DFT results

1. gas-phase conversion of SiH2Cl2 to SiH2ClI via protonolysis by HI with release of HCl: transition-state theory with Eckart tunneling on r2SCAN-D4//ωB97X-D3(BJ) (remark: the same calculation in ωB97M-V missed its lab check on rates) log10 of the rate constant in cm³ molecule⁻¹ s⁻¹ (100 °C, high-pressure limit) -32.7, log10 of the rate constant in cm³ molecule⁻¹ s⁻¹ (200 °C, high-pressure limit) -28.5, log10 of the rate constant in cm³ molecule⁻¹ s⁻¹ (300 °C, high-pressure limit) -25.7, log10 of the rate constant in cm³ molecule⁻¹ s⁻¹ (400 °C, high-pressure limit) -23.7
2. formation of ZnCl and HCl from ZnCl2 and a free H atom via gas-phase abstraction: transition-state theory with Eckart tunneling on r2SCAN-D4//ωB97X-D3(BJ) log10 of the rate constant in cm³ molecule⁻¹ s⁻¹ (100 °C, high-pressure limit) -10.8, log10 of the rate constant in cm³ molecule⁻¹ s⁻¹ (200 °C, high-pressure limit) -10.5, log10 of the rate constant in cm³ molecule⁻¹ s⁻¹ (300 °C, high-pressure limit) -10.3, log10 of the rate constant in cm³ molecule⁻¹ s⁻¹ (400 °C, high-pressure limit) -10.2
3. gas-phase conversion of RhCl(CO)2 to Rh(OOH)(CO)2 via protonolysis by H2O2 with release of HCl: transition-state theory with Eckart tunneling on PBE0-D3(BJ)//ωB97X-D3(BJ) (remark: the same calculation in ωB97M-V missed its lab check on rates) log10 of the rate constant in cm³ molecule⁻¹ s⁻¹ (100 °C, high-pressure limit) -17.5, log10 of the rate constant in cm³ molecule⁻¹ s⁻¹ (200 °C, high-pressure limit) -16.9, log10 of the rate constant in cm³ molecule⁻¹ s⁻¹ (300 °C, high-pressure limit) -16.4, log10 of the rate constant in cm³ molecule⁻¹ s⁻¹ (400 °C, high-pressure limit) -16.1
4. gas-phase addition reaction of WOCl4 with CH3OH giving W(CH3O)(OH)Cl4: transition-state theory with Eckart tunneling on PW6B95-D3(BJ)//ωB97X-D3(BJ) (ωB97X-V for some structures) (remark: not checked against measurements; may be far slower at low pressure) log10 of the rate constant in cm³ molecule⁻¹ s⁻¹ (100 °C, high-pressure limit) -22.8, log10 of the rate constant in cm³ molecule⁻¹ s⁻¹ (200 °C, high-pressure limit) -21.2, log10 of the rate constant in cm³ molecule⁻¹ s⁻¹ (300 °C, high-pressure limit) -20.0, log10 of the rate constant in cm³ molecule⁻¹ s⁻¹ (400 °C, high-pressure limit) -19.1
5. silyl-transfer reaction MoOCl4 + SiH2Cl2 → MoO(SiHCl2)Cl3 + HCl in the gas phase: transition-state theory with Eckart tunneling on PBE0-D3(BJ)//ωB97X-D3(BJ) (ωB97X-V for some structures) (remark: not checked against measurements) log10 of the rate constant in cm³ molecule⁻¹ s⁻¹ (100 °C, high-pressure limit) -30.3, log10 of the rate constant in cm³ molecule⁻¹ s⁻¹ (200 °C, high-pressure limit) -26.9, log10 of the rate constant in cm³ molecule⁻¹ s⁻¹ (300 °C, high-pressure limit) -24.7, log10 of the rate constant in cm³ molecule⁻¹ s⁻¹ (400 °C, high-pressure limit) -23.1
6. gas-phase ligand exchange Rh(C2H4)2(acac) + AlH3 → RhH(C2H4)2 + AlH2(acac), acac: acetylacetonate: transition-state theory with Eckart tunneling on r2SCAN-D4//ωB97X-D3(BJ) (remark: not checked against measurements; in ωB97M-V at 300 °C it's limited by collisions, so only an upper bound; overstated, as the saddle lies below the reactants) log10 of the rate constant in cm³ molecule⁻¹ s⁻¹ (100 °C, high-pressure limit) -9.4, log10 of the rate constant in cm³ molecule⁻¹ s⁻¹ (200 °C, high-pressure limit) -9.3, log10 of the rate constant in cm³ molecule⁻¹ s⁻¹ (300 °C, high-pressure limit) -9.3, log10 of the rate constant in cm³ molecule⁻¹ s⁻¹ (400 °C, high-pressure limit) -9.2
7. the gas-phase abstraction Ni(acac)2 + H → Ni(CH3C(O)CHC(CH2)O)(acac) + H2, acac: acetylacetonate: transition-state theory with Eckart tunneling on ωB97M-V//ωB97X-D3(BJ) (remark: not checked against measurements; a ground state's spin is unsure) log10 of the rate constant in cm³ molecule⁻¹ s⁻¹ (100 °C, high-pressure limit) -14.9, log10 of the rate constant in cm³ molecule⁻¹ s⁻¹ (200 °C, high-pressure limit) -14.1, log10 of the rate constant in cm³ molecule⁻¹ s⁻¹ (300 °C, high-pressure limit) -13.6, log10 of the rate constant in cm³ molecule⁻¹ s⁻¹ (400 °C, high-pressure limit) -13.1
8. gas-phase reaction between WOF4 and CH3 yielding WOF3 and CH3F by abstraction: transition-state theory with Eckart tunneling on CCSD(T)//ωB97X-D3(BJ) (remark: not checked against measurements; strong spin-orbit coupling is left out; its basis overbinds saddles with such heavy atoms, so the barrier is probably too low) log10 of the rate constant in cm³ molecule⁻¹ s⁻¹ (100 °C, high-pressure limit) -28.6, log10 of the rate constant in cm³ molecule⁻¹ s⁻¹ (200 °C, high-pressure limit) -25.2, log10 of the rate constant in cm³ molecule⁻¹ s⁻¹ (300 °C, high-pressure limit) -22.9, log10 of the rate constant in cm³ molecule⁻¹ s⁻¹ (400 °C, high-pressure limit) -21.3
9. gas-phase ligand exchange Pt(CH3)3Cp + AlH3 → PtH(CH3)3 + AlH2Cp: transition-state theory with Eckart tunneling on r2SCAN-D4//ωB97X-D3(BJ) (remark: not checked against measurements; one step's saddle wasn't found in DFT; the pair may be trapped as a complex) log10 of the rate constant in cm³ molecule⁻¹ s⁻¹ (100 °C, high-pressure limit) -17.5, log10 of the rate constant in cm³ molecule⁻¹ s⁻¹ (200 °C, high-pressure limit) -15.4, log10 of the rate constant in cm³ molecule⁻¹ s⁻¹ (300 °C, high-pressure limit) -14.4, log10 of the rate constant in cm³ molecule⁻¹ s⁻¹ (400 °C, high-pressure limit) -14.2
10. the gas-phase reaction CoCp(CO) + B(OH)(OSiH3)2 → CoH(OB(OSiH3)2)Cp(CO), second reactant: a molecular model of boron's hydroxyl; surface modeled: silica: transition-state theory with Eckart tunneling on PW6B95-D3(BJ)//ωB97X-D3(BJ) (remark: not checked against measurements; needs a change of spin, so may be far slower) log10 of the rate constant in cm³ molecule⁻¹ s⁻¹ (100 °C, singlet path, high-pressure limit) -30.6, log10 of the rate constant in cm³ molecule⁻¹ s⁻¹ (200 °C, singlet path, high-pressure limit) -27.7, log10 of the rate constant in cm³ molecule⁻¹ s⁻¹ (300 °C, singlet path, high-pressure limit) -25.7, log10 of the rate constant in cm³ molecule⁻¹ s⁻¹ (400 °C, singlet path, high-pressure limit) -24.4
11. gas-phase protolysis Ni(CH2CHCH2)Cp + CH3OH → Ni(CH2CHCH2)(CH3O) + CpH: transition-state theory with Eckart tunneling on PBE0-D3(BJ)//ωB97X-D3(BJ) (remark: the same calculation in ωB97M-V missed its lab check on rates) log10 of the rate constant in cm³ molecule⁻¹ s⁻¹ (100 °C, high-pressure limit) -26.9, log10 of the rate constant in cm³ molecule⁻¹ s⁻¹ (200 °C, high-pressure limit) -23.3, log10 of the rate constant in cm³ molecule⁻¹ s⁻¹ (300 °C, high-pressure limit) -21.5, log10 of the rate constant in cm³ molecule⁻¹ s⁻¹ (400 °C, high-pressure limit) -20.4
12. oxidative addition reaction PtCl2(CO) + SiH4 → PtH(SiH3)Cl2(CO) in the gas phase: transition-state theory with Eckart tunneling on ωB97M-V//ωB97X-D3(BJ) (remark: this method missed its lab check on rates; in ωB97M-V at 300 °C it's limited by collisions, so only an upper bound; part of the path wasn't followed, so the barrier may be higher; overstated, as the saddle lies below the reactants; may be far slower at low pressure) log10 of the rate constant in cm³ molecule⁻¹ s⁻¹ (100 °C, high-pressure limit) -9.4, log10 of the rate constant in cm³ molecule⁻¹ s⁻¹ (200 °C, high-pressure limit) -9.3, log10 of the rate constant in cm³ molecule⁻¹ s⁻¹ (300 °C, high-pressure limit) -9.3, log10 of the rate constant in cm³ molecule⁻¹ s⁻¹ (400 °C, high-pressure limit) -9.3